Simulation summary

| crystal | symmetry | case | method | remark | result |
|---|---|---|---|---|---|
| LaZrZn2Sb2 | P-3m1 | - | SevenNet-0 (machine-learned potential) | - | lowest optical phonon at the zone centre (negative if imaginary) 61.97 cm⁻¹ |
| LaLi4In | Cmmm | - | DFT (r2SCAN) | - | density 3.429 g/cm³; mean distance to the nearest neighbour 2.897 Å; lattice constant a 5.543 Å; lattice constant b 10.45 Å; lattice constant c 4.708 Å; mean distance from the Li site to its first shell of neighbours 2.994 Å |
| ZnPbTe2 | P-4m2, no. 115 | - | SevenNet-l3i5+D3(BJ) (machine-learned potential) | - | volume 36.3 Å³/atom |
| GaAl4N5 | R3m, no. 160 | - | r2SCAN+D3(BJ) | - | volume 10.5 Å³/atom |
| ScPt2Ga | P6_3/mmc, no. 194 | - | DFT-PBEsol | - | elastic constant C33 247.9 GPa; elastic constant C44 48.82 GPa; Poisson's ratio (Hill average) 0.364; longitudinal speed of sound in a polycrystal 4.325 km/s; transverse speed of sound in a polycrystal 1.999 km/s; elastic Debye temperature 261.9 K |
| RbHS | Cmcm, no. 63 | external pressure of 6 GPa | DFT (r2SCAN) | - | lowest optical phonon at the zone centre (negative if imaginary) -154.9 cm⁻¹; mean electronic relative permittivity 3.301; long-wavelength refractive index (mean over directions) 1.817 |
| BaLaSn2Ge2 | P-3m1, no. 164 | - | DFT-PBEsol | - | density of states within about 0.2 eV of the Fermi level 0.497 states/eV per atom; elastic constant C11 62.14 GPa; elastic constant C12 66.96 GPa; elastic constant C13 34.91 GPa; elastic constant C33 59.64 GPa; elastic constant C44 34.57 GPa |
| BaNi2P2 | I4/mmm, no. 139 | - | DFT-PBEsol | - | lowest optical phonon at the zone centre (negative if imaginary) 101.8 cm⁻¹ |
| WRuCoPd | Pmmm, no. 47 | - | r2SCAN+rVV10 | - | density of states within about 0.2 eV of the Fermi level 0.557 states/eV per atom; mean Fermi velocity 4.296 10⁵ m/s; spin polarisation near the Fermi level 11.25 %; largest spin moment on one atom 1.526 μB |
| Mg3BeO4 | Cm, no. 8 | - | DFT-PBEsol | doubtful: the cell and its end members may not have kept one structure | energy of mixing from BeO and MgO in the P63mc structure 105.2 meV/atom |
| Y2NiAg | Amm2 | +6.75% shear strain between [001] and [100] | DFT (r2SCAN) | - | mean distance to the nearest neighbour 2.832 Å; shortest distance from Y to its first shell of neighbours 2.928 Å; longest distance from Y to its first shell of neighbours 3.117 Å |
| NbRhSn | F-43m | - | evGW0@r2SCAN | - | calculated smallest direct gap 1.601 eV |